Simulation summary

- adsorbate-free bixbyite Y2O3(111), etch step Cl2(g) → Cl (on 1 O) + Cl (on 3 Y) (Cl2 breaking its Cl-Cl bond), 1.94 nm² surface cell: HSE06-D3(BJ)//r2SCAN+rVV10 (remark: not checked against measurements) energy of the same dissociation (from the separated reactants to its lowest product found, which may be bonded otherwise than in the equation) -2.73 eV